| formula | symmetry | system | theory | remark | result |
|---|---|---|---|---|---|
| HfCl(NH$_2$)$_2$⁻ + Cl dissociation channel of isolated HfCl$_2$(NH$_2$)$_2$⁻ | - | - | ωB97M-V//ωB97X-D3(BJ) | not checked against measurements | dissociation energy at 0 K 5.06 eV |
| monoclinic InGaZnO$_4$ (IGZO) | P2/m | v$_{In}$–v$_{O}$ pair, Ga and Zn ordered in rows, charge 0, spin 1/2, on the In site with 6 O at a mean 2.19 Å and the O site with 3 In and 1 Zn at a mean 2.12 Å, about Cs symmetry, nucleus: Ga with 5 O at 1.86 to 2.22 Å, 4.61 Å from the atom with the most spin, mean of 2 alike | DD-PBE0 on HSE06 geometries | the isotropic part lacks core polarization | isotropic hyperfine parameter a(⁶⁹Ga) -2.65 MHz; anisotropic part (A∥ − a$_{iso}$)/2 of the ⁶⁹Ga hyperfine interaction 0.26 MHz |
| TiO$_2$:Al,Ta (rutile, 1 Al_Ti + 1 Ta_Ti in 8 f.u.) | - | lowest-energy configuration found, (110) film under +2% biaxial strain, space group P1 | r2SCAN+rVV10 | not checked against measurements; for one orientation of the dopants | proportion of the valence band edge derived from oxygen states 0.99; fraction of Ti character at the bottom of the conduction band 0.93 |
| Si dangling bond (backed by two Si and one O) with P in place of the Si near the interface of HfO2 on Si(001) | - | 0.5 Å deep in Si, interface 1, top HfO$_2$/Si(001) interface | HSE06 | one site in one model; this method missed its lab check | isotropic hyperfine constant a$_{iso}$ for P-31 on the atom carrying the most spin, charge state -1 122.1 MHz |
| the gas-phase dissociative ionization e⁻ + Nb(NtBu)(OH)2 → Nb(NtBu)(OH)⁺ + OH + 2 e⁻ | - | - | PBE0-D3(BJ)//ωB97X-D3(BJ) | not checked against measurements | thermodynamic energy threshold E$_{thr}$ at 0 K 11.46 eV |
| ZnI/Cu(111) adsorption system | - | - | optB88-vdW//rev-vdW-DF2 | the same calculation in rev-vdW-DF2 missed its lab check; some starts fell apart, so it may be short-lived | reaction energy of formation from solid zinc, gaseous HI and gaseous H$_2$ -1.62 eV |
| nitrided Si(001)/SiO$_2$ stack | - | N dangling bond (backed by two Si) (charge -1; 1.8 Å into the amorphous SiO2 from the interface; nearest its centre are N at 0.0 Å, Si at 1.6 Å and Si at 1.6 Å) in a stack | PBEsol on HSE06 geometries | atoms' shifts narrowly missed their lab check; one small model of the interface | defect-induced initial-state O 1s CLS of a single atom at 2.9 Å from the centre of the defect -0.56 eV; defect-induced initial-state Si 2p CLS of a single atom at 3.2 Å from the centre of the defect -0.59 eV; defect-induced initial-state O 1s CLS of a single atom at 3.2 Å from the centre of the defect -0.65 eV; defect-induced initial-state Si 2p CLS of a single atom at 3.5 Å from the centre of the defect -0.50 eV; mean defect-induced chemical shift of the oxygen 1s binding energy (initial state, 2 atoms at 3.6 Å from the defect centre) -0.57 eV; defect-induced initial-state Si 2p CLS of a single atom at 3.6 Å from the centre of the defect -0.65 eV |
| the aqueous cleavage of the Ga-As bond of Ga(OH)2(H2O)-AsH2 (a cluster model of GaAs) by acetic acid | - | 3 further explicit waters, etchant at 1 mol/L, a path on which the metal first binds the new group | ωB97M-V/C-PCM//B3LYP-D4 | this method missed its lab check; the change with temperature is unreliable; a lower path may exist; the metal has fewer neighbors than in many solids, so may react far more easily than its film; the metal may hold too few waters; ωB97M-V's barriers on metals are below measured ones | log10 of the reaction rate per bond in 1/s from the Eyring equation at 80 °C with 1 M etchant -4.8 |
| reaction Cu(acac)2* → Cu(acac)* + acac* on Al-terminated θ-CuAl2(001) precovered with 2.7 CH3CH(CH2)CH3 per nm² | - | 1.83 nm² cell, acac: acetylacetonate | optB88-vdW//rev-vdW-DF2 | the same calculation in rev-vdW-DF2 missed its lab check on clean surfaces' barriers; the surface itself rearranges; the layer rearranges into a higher form than its reference, and a lower one may exist; the search may have missed a lower arrangement of the layer; the clean surface's value is doubtful | change in transition-state energy from the clean surface, with both energies relative to the gas -0.07 eV |
| In-Ga-O in the amorphous phase (In:Ga at. ratio 1:1) | - | O atom (bonded to 1 In and 2 Ga; 2.81 Å from the defect) at an O vacancy holding one H (charge -1; as H on metal; the missing O was bonded to 2 In and 1 Ga; nearest metals In at 1.8 Å, In at 2.1 Å, Ga at 2.1 Å, In at 3.7 Å and Ga at 3.7 Å) | r2SCAN | such values missed their lab check; a learned potential made the glass; metals trap two of the electrons, and in HSE06 such forms are almost never as stable as charge +1 | ¹⁷O QCC (C_Q) 5.73 MHz; quadrupole asymmetry parameter η 0.18 |
| the reaction I2* → 2 I* on Al/Rh-terminated RhAl(110) | - | - | rev-vdW-DF2 | this method missed its lab check; no saddle, as the path falls straight to the products; a reactant or product has no intact minimum | E$_{max}$(proposed path) − E(gas-phase reactant) -3.07 eV |
| organosilicate glass (SiCOH) with CH3/Si = 1/3 (Si$_{30}$C$_{10}$O$_{55}$H$_{30}$ model) | - | one CO molecule | rev-vdW-DF2 on r2SCAN+rVV10 geometries | not checked against measurements; the glass is a bond-switching model; in some cells a lower site may be missing | dissolution energy at the most favourable site (referenced to the free gas, negative for binding, 5-cell median) -0.24 eV |